Simulation summary

| crystal | symmetry | case | functional | result |
|---|---|---|---|---|
| hexagonal TiMoCAs | P-6m2 | on the lattice of TiNbCAs | DFT-r2SCAN | resistivity ρ at 300 K 80.5 μΩ-cm |
| orthorhombic PbS2 | Pnnm | - | DFT-HSE06 | calculated bandgap 1.18 eV |
| monoclinic Cd3In2GaP3Se3 | Cm | - | rMS-RPBEl | reciprocal of the direction-averaged inverse hole effective mass 0.163 m_0; mixing enthalpy with respect to R3m CdInPSe and R3m CdGaPSe -2.138 meV/atom |
| orthorhombic Ta3W5 | Cmmm | - | DFT-HSE06 | mean atomic volume 16.5 A^3/atom |